DFT results

We ran PBE+D3(BJ) on a freestanding sheet of Mo1 S1 Se1 (P-3m1, trigonal) (1 layer) (remark: doubtful) and found that its E_vac − E_CBM is 3.56 eV.